Computed values

| Crystal | Symmetry | System | Theory | Theoretical bandgap [eV] |
|---|---|---|---|---|
| MgCu<sub>3</sub>Zn<sub>2</sub> intermetallic | #194 | (10-10) surface plane, slab thickness = 10.8 Å | hybrid DFT (HSE06) | 0.00 |